## ordered Cd0.125Hg0.375Zn0.5Se in P3m1, trigonal
r2SCAN meta-GGA results
heat of formation: -0.58 eV per atom

## ordered Sn0.125Ge0.875 in I-42m, tetragonal
optPBE-vdW results
remark: doubtful: it includes the strain energy of another functional's geometry
heat of formation: 0.03 eV per atom